Computed values

Within DFT (PBEsol), NaHg2GaS4 [I-42m] (+2.25% biaxial strain in the (001) plane, other dimensions held) is found to have a direction-averaged hole mass mh (harmonic mean) of 0.277 m0, a strain energy of 7.936 meV/atom and a mean biaxial stress (tension positive) of 2.360 GPa. Within DFT (PBEsol), Ca2FeN2 [C2/m, #12] (remark: not the ground state) is found to have a length of lattice vector a of 10.68 Å, a lattice parameter b of 4.908 Å, a c lattice constant of 6.566 Å, a mass density of 3.695 g/cm^3, an average distance from each atom to its closest neighbor of 2.028 Å and an angle between the a and c axes of the conventional cell of 121.1 deg. KClF6 [R-3m, #166] was studied in SevenNet-0 (machine-learned potential), where its ΔHf equals -1.20 eV atom⁻¹. Within HSE06 hybrid DFT, BaAg2SiSe2Te2 [Fmm2, #42] (+3% uniaxial strain along [001], other dimensions held) is found to have an average distance from each atom to its closest neighbor of 2.616 Å, a shortest Si–neighbor distance in the first coordination shell of 2.267 Å and a maximum distance from Si to its first-shell neighbors of 2.522 Å. Within SevenNet-l3i5 (machine-learned potential), CoPt3Ni4 [C2/m] (remark: without LO-TO splitting) is found to have a maximum zone-center phonon frequency (no LO-TO splitting) of 264 cm^-1. Within PET-OMAD-S+D3(BJ) (machine-learned potential), ordered BCl1.5I1.5 [P-6, #174] is found to have a ΔHf of -0.67 eV atom⁻¹. Within HSE06 hybrid DFT, MgSc2SnO6 [P-6m2, #187] is found to have a length of lattice vector a of 3.487 Å, a c lattice constant of 11.39 Å, a mass density of 4.556 g/cm^3 and an average distance from each atom to its closest neighbor of 1.996 Å. Within DFT (PBEsol), a 2D sheet of W2MoS6 is found to have a CBM depth below vacuum of 3.98 eV. MgBe4SSe4 [R3m] (+2% biaxial strain in the (10-10) plane) was studied in DFT (PBEsol), where its computed direct gap Eg,dir equals 2.311 eV. Within r2SCAN+D3(BJ), Ca2NiO3Br [P4/nmm, #129] is found to have a ΔHf of -2.34 eV atom⁻¹. PbLa2O4 [Fd-3m, #227] was studied in r2SCAN meta-GGA, where its volume equals 19.7 Å³ per atom. Within DD-r2SCANH, Si2CN4 [Aea2, #41] is found to have a computed direct gap Eg,dir of 7.340 eV. CH7P7Se4 [Pc, #7] was studied in r2SCAN+rVV10, where its computed direct gap Eg,dir equals 1.182 eV. Ti2WMoS8 [Pmm2] was studied in SCAN, where its 589 nm reflectivity equals 32.38 %, its n at 589 nm equals 3.480, its n at 193 nm equals 1.590 and its extinction coefficient k at 193 nm equals 2.158. Within MACE-MPA-0 (machine-learned potential), La2Hf2O7 [C2/m] is found to have a ΔHf of -3.65 eV atom⁻¹. Within r2SCAN meta-GGA, SrO4 (strontium superoxide) [C2/c, #15] (+2.4% shear strain between [100] and [010]) is found to have a computed band-gap energy of 0.00 eV. Hf2MnCo3 [P63/mmc, #194] was studied in HSE06 hybrid DFT (remark: not the ground state), where its magnetization M equals 1.01 μ_B/atom. Within WC, LaY2Co4Ga2 [C2/m, #12] (+2.25% uniaxial strain along [001]) is found to have an electronic DOS in a window of about ±0.2 eV centered on the Fermi energy of 1.161 states/eV per atom, a spin polarization P close to the Fermi level of -31.75 % and a highest spin moment of any atom of 0.834 Bohr magnetons. TiFe5B2 [Immm, #71] was studied in PET-OMat-S (machine-learned potential), where its VRH shear modulus G equals 75.13 GPa, its VRH-averaged elastic modulus E equals 198.1 GPa, its Poisson's ratio (Hill) equals 0.318, its speed of sound (longitudinal, polycrystalline) equals 6.400 km s⁻¹, its transverse wave speed cT in a polycrystalline solid equals 3.306 km s⁻¹ and its Debye temperature ΘD from the average sound velocity equals 502.8 K. Within HSE06 hybrid DFT, KRbNaHoF6 [P42/mmc, #131] is found to have a magnetization M of 0.40 μ_B/atom. Within r2SCAN+rVV10, Mn2NiO8 [P-3, #147] (spins parallel) is found to have a volume of 12.7 Å³ per atom. Cs3MoO3F3 [R3] was studied in HSEsol, where its computed direct gap Eg,dir equals 5.621 eV. Within DFT (PBEsol), Zr2SiGeO8 [Pmma, #51] is found to have a volume of 10.7 Å³ per atom. LuGeTeO6 [P312, #149] was studied in r2SCAN meta-GGA, where its ΔHf equals -2.05 eV atom⁻¹. Mn3CoFe6Ni6 [I4mm, #107] (+3% uniaxial strain along [001], other dimensions held) was studied in DFT (PBEsol), where its electronic DOS in a window of about ±0.4 eV centered on the Fermi energy equals 1.193 states/eV per atom, its spin polarization P close to the Fermi level equals 6.19 %, its highest spin moment of any atom equals 3.058 Bohr magnetons, its strain energy equals 7.797 meV/atom and its uniaxial tensile stress (negative in compression) equals 7.769 GPa. Within PET-OMAD-S (machine-learned potential), InGa4PAs4 [R3m, #160] is found to have a softest optical mode frequency at q = 0 (negative if unstable) of 34.40 cm^-1. CdMnSSe [Pmm2] was studied in HSE06 hybrid DFT, where its computed band-gap energy equals 1.63 eV. Within rVV10, CBr2S4 [Pna21, #33] is found to have an average electron effective mass of 0.52 m0. Within DFT-LDA, a sheet of Ge2SeTe (+3% uniaxial strain along a shortest lattice vector) is found to have an average electron effective mass of 0.09 m0. Within r2SCAN meta-GGA, L12 Fe3Ga (-1% uniaxial strain along [110]) is found to have a mass density of 8.189 g/cm^3, an average distance from each atom to its closest neighbor of 2.549 Å, a shortest Fe–neighbor distance in the first coordination shell of 2.549 Å, a maximum distance from Fe to its first-shell neighbors of 2.579 Å and an avg. transverse strain εT of 0.342 %. Pd4CuAgSn2 [P4/nmm] (at 16 GPa) was studied in DFT (PBEsol), where its electronic DOS in a window of about ±0.4 eV centered on the Fermi energy equals 0.367 states/eV per atom. Within DFT (PBEsol), Co5PdFe2 [R3m, #160] is found to have a ΔHf of 0.10 eV atom⁻¹.